1. KCuTiN2 in P-4m2, +1% biaxial strain in the (001) plane, other dimensions held: PET-OMAD-S (machine-learned potential) frequency of the lowest Γ-point optical mode (negative values denote imaginary frequencies) 80.91 cm^-1
2. TaMoW2S8 in P-6m2: LDA (remark: doubtful: it includes the strain energy of another functional's geometry) formation energy -1.08 eV atom⁻¹